Computed values

Crystal; Space group; System; Method; Remark; Result
hydroxylated monoclinic HfO2(-111), with 2.3 terminal OH and 2.3 bridging OH per nm²; -; "surface O atom (bonded to 2 H and Hf; donating an H bond to O; level with the adsorbate-free surface's top heavy atom) beside reacted HfCl4 (split into Cl3Hf (on Hf and O) and Cl (on Hf)), coverage 0.76 per nm²"; PBEsol ΔSCF on r2SCAN+rVV10 geometries; "its lab check passed, but had no case like this; other products may be lower"; "binding energy Eb of the oxygen 1s level with respect to the vacuum level of the surface without adsorbates (calibrated to one measured line) 538.62 eV; O 1s binding energy shift relative to the substrate peak 3.27 eV"
the third transition state in the aqueous cleavage of the Si-N bond of Si(NH2)2(OH)-NHSiH3 (a cluster model of silicon nitride) by NH2O⁻; -; "3 further explicit waters, etchant at 1 mol/L, associative path; at this point: Si-N breaks"; B3LYP-D4/C-PCM; -; "silicon–nitrogen separation along the bond to the leaving group 2.434 Å; magnitude of the unstable-mode frequency 132 cm-1"
Mo; Im-3m; Ti-O pair (Ti on Mo's site and interstitial O), 108-site supercell, 3.53 Å apart, sharing 2 host neighbours, O beside 6 Mo; r2SCAN meta-GGA; not checked against measurements; Eb (positive if bound) 0.055 eV
gas-phase electron-impact dissociative ionization TeOF3 + e⁻ → O⁺ + TeF3 + 2e⁻; -; -; B2GP-PLYP-D3(BJ)//ωB97X-D3(BJ); not checked against measurements; 0 K thermochemical threshold energy 16.47 eV
amorphous InGaZnO_x (In/Ga/Zn molar ratio 10/1/1); -; "In atom (with a share of the trapped electrons; neighbours O at 2.12, 2.14, 2.15 and 2.21 Å; nearest metal In at 2.90 Å; 1.83 Å from the defect) at an O vacancy (charge 0; the missing O was bonded to 2 In and 1 Ga; nearest metals In at 1.7 Å, In at 1.8 Å, Ga at 2.2 Å, In at 3.6 Å and Zn at 3.8 Å)"; r2SCAN meta-GGA; "such values missed their lab check, which had only other elements; a learned potential made the glass; it may ionize in a larger cell"; "¹¹⁵In quadrupolar coupling constant C_Q 162 MHz; EFG asymmetry parameter η 0.60"
amorphous MoO3 with 4.1 × 10¹⁴ OH/cm² (model of Mo native oxide); -; reaction O-H* + HfI4 → O-HfI3* + HI, surface cell area 1.46 nm²; HSE06-D3(BJ)//r2SCAN+rVV10; "not checked against measurements; one patch of a glass that a learned potential made"; reaction energy to the adsorbed products, relative to the separated reactants -1.44 eV
Σ9 (114)[1-10] symmetric tilt grain boundary in bcc W; -; stretched perpendicular to the GB plane at 0 K, in-plane lattice parameters fixed, bicrystal of 34 sites, 4.5 Å minimum width, GBs 13 Å apart, energy cutoff of 520 eV, strain measured from the undoped bicrystal length, tension taken as positive; GGA-PBEsol; -; normal stress σ at a strain of 14.25% 35.9 GPa
SiGe (F-43m) with N replacing 3.12% of the Si atoms (7.3×10²⁰ cm⁻³); -; ordered alloy host at its undoped r2SCAN lattice constants, with a periodic neutral impurity array; r2SCAN meta-GGA; not checked against measurements; "average linear lattice strain if the cell were allowed to relax -0.464 %; Δa/a per unit doping concentration -6.33 Å3; computed strain-only band gap change ΔEg on doping -0.021 eV"
N on O's site in amorphous In-Ga oxide (In:Ga = 3:1); -; mean over sites; HSE06 (relaxed in HSE06); "a learned potential made the glass; not checked against measurements, and a related check on crystals missed; the RPA puts such levels lower in energy"; (-1/+1) level's depth below the conduction band minimum 0.50 eV
amorphous SiCN:H with a hydrogen content of 39 at.% (simulation cell Si36N22C28H54); -; reaction Si-CH3 + HBr → Si-Br + CH4 of one molecule with one Si-CH3 bond, attack on Si bonded to 2 N and 2 C, cleaving one typical 1.86 Å bond to C that carries 3 H and 1 Si, at 110°, 110° and 113° to that bond; r2SCAN on r2SCAN+rVV10 geometries; "barely checked against measurements; the glass is a bond-switching model; probably about 0.2 eV too low, to judge by coupled cluster on molecules; the highest of 2 saddles"; "transition-state energy relative to the gas-phase molecule and pristine glass 1.31 eV; transition-state energy above the molecule's lowest state beside the bond 1.13 eV"
gas-phase oxidative addition (OA) step [Ir(acac)(CO)2] + SiH4 → [IrH(SiH3)(acac)(CO)2]; -; acac: acetylacetonate; ωB97M-V//ωB97X-D3(BJ); this method missed its lab check on activation energies; ΔH‡ (298 K, singlet path, vs. separated reactants) 57.3 kJ/mol
a parallel bilayer of WS2 sliding from AbA BcB to AbA CaC stacking; -; at +2% biaxial strain, sites lettered from the bottom, anions in capitals; DFT-LDA; not checked against measurements; "unit-cell parameter frozen at the single-layer value for the imposed strain 3.193 Å; change in the electrostatic potential jump, upper minus lower vacuum 179.5 mV; magnitude of ΔP_2D/2 on switching (out-of-plane dipole per unit area) 0.795 pC/m; activation energy for interlayer sliding 19.05 meV per unit cell; lateral sliding barrier divided by the in-plane cell area 2.157 meV Å⁻²; theoretical shear strength for interlayer slip 601 MPa"
amorphous In-Ga-Zn oxide (In:Ga:Zn = 1:3:2); -; "O atom (neighbours Ga at 1.82 Å (which has 3 O), Ga at 1.87 Å (4 O), Ga at 1.98 Å (4 O); 2.84 Å from the defect) at an O vacancy holding one H (charge +1; as H on metal; the missing O was bonded to 2 Ga and 1 Zn; nearest metals Ga at 2.0 Å, Ga at 2.0 Å, Zn at 2.9 Å, Ga at 3.2 Å and Ga at 3.3 Å)"; HSE06 ΔSCF on r2SCAN geometries; "not checked against measurements; a learned potential made the glass; without the cell's charged background, about 0.2 eV higher per unit of positive charge"; O 1s chemical shift in binding energy, referenced to the average of all O sites in the defect-free film 0.68 eV
gaseous Zn(CF3)2; -; -; PBE0-D3(BJ); -; "dipole moment of the molecule, μ 0.00 D; E_HOMO -8.76 eV; computed frontier orbital energy gap 7.30 eV; zero-point vibrational energy 70.4 kJ/mol; standard molar entropy at 298 K 403 J/(mol K); harmonic frequency of the strongest IR band 1102 cm-1"
phosphosilicate glass with one P to eight Si (modelled as Si32P4O74); -; one HF molecule; PBE0-D3(BJ) on r2SCAN+rVV10 geometries; "not checked against measurements; the glass is a bond-switching model; in some cells a lower path may be missing"; "permeation energy barrier ΔE_perm (top of the easiest pathway through the glass, with the free gas as zero), median value for 5 cells 0.11 eV; diffusion energy barrier ΔE_diff (top of the easiest pathway through the glass, with the lowest-energy site as zero), median value for 5 cells 0.78 eV"
lone niobium adatom on suspended monolayer 1H-MoS2 with one Mo vacancy and its entire first S coordination shell of six atoms also vacant; -; transition state for permeation through the layer; r2SCAN+rVV10; -; distortion energy of the sheet 1.19 eV